Calculated properties

crystal & system & theory & remark & transition level above valence band of ZnO (+3/+1) [eV] \\
\hline
Sn on Zn's site with added H near the interface of amorphous Al2O3 on ZnO(11-20) & 2.3 angstroms inside the ZnO from interface 1 & HISS & one site in one model; the same calculation in HSE06 missed its lab check & 2.87 \\